Computed values

hexagonal TaN (P-6m2), H randomly substituted for N, 2.9 defects per 100 lattice sites, i.e. 6% of the N sublattice; DFT-PBEsol; rms displacement u_rms of atoms from their lattice sites 0.04 angstrom; largest principal strain against the perfect crystal at equal volume (in any cell, uncertain by up to 2 points) 0.1 %
cubic NiAl (Pm-3m), N atoms randomly occupying interstitial sites, c = 11.8/100 per lattice site; DFT-PBEsol; rms displacement u_rms of atoms from their lattice sites 0.28 angstrom; largest principal strain against the perfect crystal at equal volume (in any cell, uncertain by up to 2 points) 2.2 %; mean coordination number (CN) of an interstitial with Al atoms 3.7; mean coordination number (CN) of an interstitial with Ni atoms 2.1
cubic Ta (Im-3m), C atoms randomly occupying interstitial sites, c = 6.0/100 per lattice site; DFT-PBEsol; rms displacement u_rms of atoms from their lattice sites 0.18 angstrom; largest principal strain against the perfect crystal at equal volume (in any cell, uncertain by up to 2 points) 0.9 %; mean coordination number (CN) of an interstitial with Ta atoms 6